Simulation summary

formula & case & theory & remark & result \\
\hline
ClF$_3$ on the fully Si–Cl terminated Si(111) surface & molecular adsorbate, areal density 0.87 nm⁻² & r2SCAN+rVV10 & at best metastable, as a reacted form is lower in r2SCAN+rVV10 & E$_{def}$(surface) 0.01 eV; adsorbate preparation energy 0.00 eV; E$_{int}$ between the deformed adsorbate and surface -0.25 eV; E$_c$^nl contribution to E$_{ads}$ -0.14 eV; adsorption-induced change in zero-point energy 0.01 eV; highest harmonic ν̃ of the adsorbate 723 cm^-1 \\
MeOH adsorbed on AlN(10-10), with one OH on each top Al and one H on each top N & molecular adsorbate, areal density 1.08 nm⁻² & r2SCAN+rVV10 & the surface is metastable, as it has a lower form & E$_{def}$(surface) 0.27 eV; adsorbate preparation energy 0.03 eV; E$_{int}$ between the deformed adsorbate and surface -0.99 eV; E$_c$^nl contribution to E$_{ads}$ -0.17 eV; adsorption-induced change in zero-point energy 0.06 eV; highest harmonic ν̃ of the adsorbate 3194 cm^-1 \\
Si$_2$Cl$_6$ at bare θ-TaN(0001) with Ta termination & molecular adsorbate, areal density 1.12 nm⁻² & r2SCAN+rVV10 & the surface is metastable, as it has a lower form; at best metastable, as a reacted form is lower in r2SCAN+rVV10 & E$_{def}$(surface) 0.09 eV; adsorbate preparation energy 0.04 eV; E$_{int}$ between the deformed adsorbate and surface -1.00 eV; E$_c$^nl contribution to E$_{ads}$ -0.61 eV \\
atomic Cl adsorbed on bare diamond(100), with symmetric dimers (2×1) & coverage of 0.99 nm⁻² & r2SCAN+rVV10 & - & E$_{def}$(surface) 0.35 eV; E$_{int}$ between the deformed adsorbate and surface -3.68 eV \\
trisilylamine adsorbed on hydroxylated monoclinic HfO2(001), with 7.6 bridging OH per nm² & molecular adsorbate, areal density 0.95 nm⁻² & r2SCAN+rVV10 & - & E$_{def}$(surface) 0.93 eV; adsorbate preparation energy 2.82 eV; E$_{int}$ between the deformed adsorbate and surface -4.76 eV; E$_c$^nl contribution to E$_{ads}$ -0.52 eV \\
ZnEt2 adsorbed on chlorinated α-Al2O3(0001), with 5.1 terminal Cl and 5.1 bridging OH per nm² & molecular adsorbate, areal density 0.73 nm⁻² & r2SCAN+rVV10 & - & E$_{def}$(surface) 0.00 eV; adsorbate preparation energy 0.00 eV; E$_{int}$ between the deformed adsorbate and surface -0.34 eV; E$_c$^nl contribution to E$_{ads}$ -0.25 eV \\
SiH$_2$Cl$_2$ on GaN(0001) with H bonded to the outermost Ga layer, one free Ga site per four & molecular adsorbate, areal density 0.95 nm⁻² & r2SCAN+rVV10 & the slab has an unscreened polarization field; at best metastable, as a reacted form is lower in r2SCAN+rVV10; a bond of the surface opens & E$_{def}$(surface) 0.23 eV; adsorbate preparation energy 0.03 eV; E$_{int}$ between the deformed adsorbate and surface -1.03 eV; E$_c$^nl contribution to E$_{ads}$ -0.34 eV; adsorption-induced change in zero-point energy 0.01 eV; highest harmonic ν̃ of the adsorbate 2326 cm^-1 \\
CF$_2$ adsorbate on monoclinic ZrO$_2$(001) bearing 7.5 bridging F per nm² from fluorination & molecular adsorbate, areal density 0.93 nm⁻² & r2SCAN+rVV10 & - & E$_{def}$(surface) 1.12 eV; adsorbate preparation energy 0.43 eV; E$_{int}$ between the deformed adsorbate and surface -2.98 eV; E$_c$^nl contribution to E$_{ads}$ -0.23 eV; adsorption-induced change in zero-point energy 0.10 eV; highest harmonic ν̃ of the adsorbate 1214 cm^-1 \\
CH4 adsorbed on GaAs(110), with one OH on each top Ga and one H on each top As & coverage 0.74 per nm², intact & r2SCAN+rVV10 & the surface is metastable, as it has a lower form & E$_{def}$(surface) 0.01 eV; adsorbate preparation energy 0.00 eV; E$_{int}$ between the deformed adsorbate and surface -0.16 eV; E$_c$^nl contribution to E$_{ads}$ -0.09 eV; adsorption-induced change in zero-point energy 0.03 eV; highest harmonic ν̃ of the adsorbate 3139 cm^-1 \\
HMDS on bare Al(111) & molecular adsorbate, areal density 0.91 nm⁻² & r2SCAN+rVV10 & - & E$_{def}$(surface) -0.01 eV; adsorbate preparation energy 0.03 eV; E$_{int}$ between the deformed adsorbate and surface -0.53 eV; E$_c$^nl contribution to E$_{ads}$ -0.41 eV \\
TMIn on the bare ZrN(100) surface & molecular adsorbate, areal density 0.73 nm⁻² & r2SCAN+rVV10 & at best metastable, as a reacted form is lower in r2SCAN+rVV10 & E$_{def}$(surface) 0.10 eV; adsorbate preparation energy 0.42 eV; E$_{int}$ between the deformed adsorbate and surface -2.41 eV; E$_c$^nl contribution to E$_{ads}$ -0.54 eV \\